Simulation summary

With DFT-r2SCAN, we obtain for Cd4Na3KF12 (space group Im-3, No. 204) a field gradient Vzz (K) of 0.00 ×10²¹ V/m², a field gradient Vzz (Na) of 2.57 ×10²¹ V/m², a field gradient's asymmetry (Na) of 0.15, a quadrupole coupling size (Na) of 6.47 MHz, a highest NQR line (Na) of 3.24 MHz and a field gradient Vzz (Cd) of 0.27 ×10²¹ V/m².
With DFT-r2SCAN, we obtain for AgAuNb2Se4 (space group P-3m1) a field gradient Vzz (Ag) of -18.2 ×10²¹ V/m², a field gradient's asymmetry (Ag) of 0.00, a field gradient Vzz (Nb) of -5.56 ×10²¹ V/m², a field gradient's asymmetry (Nb) of 0.00, a quadrupole coupling size (Nb) of 43.0 MHz and a highest NQR line (Nb) of 7.17 MHz.
With DFT-r2SCAN, we obtain for SnSmF7 (space group P2_1/c, No. 14) a field gradient Vzz (Sn) of -1.28 ×10²¹ V/m² and a field gradient's asymmetry (Sn) of 0.32.
Calculations on Mg2Ir2Sn (space group C2/c) with DFT-r2SCAN yield a field gradient Vzz (Mg) of 1.89 ×10²¹ V/m², a field gradient's asymmetry (Mg) of 0.56, a quadrupole coupling size (Mg) of 9.11 MHz, a highest NQR line (Mg) of 2.59 MHz, a field gradient Vzz (Sn) of -26.7 ×10²¹ V/m² and a field gradient's asymmetry (Sn) of 0.29.
With DFT-r2SCAN, we obtain for ReCdO4Br (space group C2/m, No. 12) a field gradient Vzz (Cd) of 5.46 ×10²¹ V/m², a field gradient's asymmetry (Cd) of 0.26, a field gradient Vzz (Re) of 2.14 ×10²¹ V/m², a field gradient's asymmetry (Re) of 0.01, a quadrupole coupling size (Re) of 100 MHz and a highest NQR line (Re) of 30.1 MHz.
With DFT-r2SCAN, we obtain for NaSr3GdP3O12F (space group P-3, No. 147) a field gradient Vzz (Na) of -1.11 ×10²¹ V/m², a field gradient's asymmetry (Na) of 0.00, a quadrupole coupling size (Na) of 2.80 MHz, a highest NQR line (Na) of 1.40 MHz, a field gradient Vzz (Sr) of 4.72 ×10²¹ V/m² and a field gradient's asymmetry (Sr) of 0.46.
With DFT-r2SCAN, we obtain for Zn2Ag3Sr3 (space group Cmcm, No. 63) a field gradient Vzz (Zn) of 2.65 ×10²¹ V/m², a field gradient's asymmetry (Zn) of 0.03, a quadrupole coupling size (Zn) of 7.82 MHz and a highest NQR line (Zn) of 2.34 MHz.
Calculations on SrAu2InAl (space group P4/nmm) with DFT-r2SCAN yield a field gradient Vzz (Sr) of 2.15 ×10²¹ V/m², a field gradient's asymmetry (Sr) of 0.00, a quadrupole coupling size (Sr) of 15.8 MHz, a highest NQR line (Sr) of 2.64 MHz, a field gradient Vzz (In) of -5.04 ×10²¹ V/m² and a field gradient's asymmetry (In) of 0.00.